Calculated properties

| Crystal | Symmetry | Case | Theory | Remark | V/N [Å^3/atom] |
|---|---|---|---|---|---|
| B3 aluminum monophosphide | - | - | AM05 | - | 21 |
| Co₂AlPb₂ | P3̄m1, trigonal | (0001) biaxial strain, ε = +2% | MACE-MPA-0 (machine-learned potential) | doubtful: it relaxed to a cell whose proportions differ from the given one's by over 8% | 21 |
| sulvanite-type copper tantalum sulfide | - | - | LDA | - | 19 |
| Co₂Pd₃Ni₃Ge₈ | Pm, monoclinic | (100) biaxial strain, ε = -0.8% | SevenNet-0 (machine-learned potential) | - | 14 |